DFT results

formula	space group	case	functional	remark	result
Ti2Co3Ir3	R-3m	-	r2SCAN+SOC	-	DOS within ~0.4 eV of E_F 0.996 states/eV per atom
RuCo2Al(110) slab	Fm-3m	6.1 Å film	GGA-PBEsol	-	DOS within ~0.2 eV of E_F 0.916 states/eV per atom; spin polarization near E_F -23.63 %; maximum spin magnetic moment on a single atom 1.588 μB
BaAu2InBi	I-4m2	-	r2SCAN+D3(BJ)-ATM+SOC	doubtful: it includes the strain energy of another functional's geometry	formation energy -0.6 eV per atom
Ca3InN3(001) slab	Cmcm	7.5 Å film	vdW-DF-C09	-	E_vac − E_VBM 3.3 eV
WReS3Se	Cm	sheet, 2 layers	r²SCAN	doubtful	vacuum work function 4.1 eV
Cs2TlSb	Imm2	-	HLE16	doubtful	relative permittivity ε_r (electronic contribution, averaged over directions) 7.710; orientationally averaged refractive index in the long-wavelength limit 2.777
MgLa4Cu	P4/mmm	-	HSE	-	formation energy -0.1 eV per atom
BaSrPtZn	R3m	-	HISS	-	DOS within ~0.4 eV of E_F 0.580 states/eV per atom
Ga3BNP3	Amm2	-	AM05	doubtful: the k-points may have missed a band edge, or a crossing of bands	computed electronic gap between occupied and empty levels 0.183 eV
InGa3P2Sb2	C2	-	r²SCAN	-	formation energy -0.3 eV per atom
Sr2Ag2Ge(010) slab	C2/c	6.0 Å film	HSE	-	computed band-gap energy 0.0 eV
MgRuGa	I4mm	-	HSE	doubtful: it includes the strain energy of another functional's geometry	formation energy -0.3 eV per atom
Ba2Sr2CuAgSb2	P-4m2	-	r2SCAN+rVV10	doubtful: it includes the strain energy of another functional's geometry	enthalpy of mixing ΔH_mix from the F-43m end members BaSrAgSb and BaSrCuSb 0.530 meV atom⁻¹
Nb2RuTe4	C2/m	-	SevenNet-l3i5 (machine-learned potential)	-	lowest zone-centre optic mode frequency (negative when imaginary) 47.31 cm^-1
BaCuCrTe3	P21/m	-	SevenNet-0 (machine-learned potential)	-	volume 29 Å³ per atom
Ca4PtAu(101) slab	P4/mmm	12.1 Å film	GGA-PBEsol	-	vacuum work function 2.8 eV